Calculated properties

formula  space group  case  functional  result
Al3P2Sb  I-4m2  -1% biaxial strain in the (001) plane  PBEsol+D3  computed band-gap energy 0.76 eV
AlBAsSb  Pmm2, #25  ε_[001] = +4.5%, uniaxial  r2SCAN meta-GGA  electronic density of states near the Fermi level (within about 0.2 eV) 0.070 states/eV per atom; ΔE vs. the undeformed cell 17.31 meV/atom; σ_uniaxial (tensile > 0) 6.009 GPa
C15 NbCr2  Fd-3m  +0.5% biaxial strain in the (001) plane  HSE06 hybrid DFT  electronic density of states near the Fermi level (within about 0.2 eV) 0.574 states/eV per atom; ΔE vs. the undeformed cell 0.322 meV/atom; average of the two in-plane principal stresses (tension taken as positive) 0.466 GPa
VTaSi  P4/nmm, #129  -  DFT (PBEsol)  electronic density of states near the Fermi level (within about 0.2 eV) 0.765 states/eV per atom; direction-averaged Drude plasma frequency 3.805 eV; in-plane Drude plasma frequency 4.311 eV; c-axis Drude plasma frequency 2.500 eV; orientation-averaged ρλ product 13.32 10⁻¹⁶ Ω m²; in-plane ρ0 × λ (⊥ c) 11.12 10⁻¹⁶ Ω m²
W3S2Se4  P3m1  -  r²SCAN+rVV10  ΔHf -0.45 eV/atom
ordered Cd₀.₂Mg₀.₈S₀.₈Se₀.₂  I4̄m2, #119  (110) in-plane biaxial strain of -1.5%  PBEsol+D3  mean atomic volume 23.3 A^3/atom
HfNbC  Pmn2₁, #31  -  PBEsol+DMFT  largest paramagnetic-state d-shell local moment at long times 0.060 μB; highest instantaneous on-site magnetic moment of the d electrons 1.701 μB; effective mass enhancement 1.064
vanadium(IV) selenide  R3m, #160  under 1 GPa pressure  r2SCAN meta-GGA  total magnetic moment per atom 0.33 Bohr magnetons per atom